model 2 of the a-SiO2/a-InGaZnO4 interface with a nearby oxygen vacancy, distance to interface 2 = 2.1 Å, in a-InGaZnO4, nearest neighbors 1 × Ga, 2 × In, 1 × Zn; TASK (remark: one site in one model; shallow levels aren't counted; a lower structure may be missing); stable charge state across the a-InGaZnO4 band gap 2 e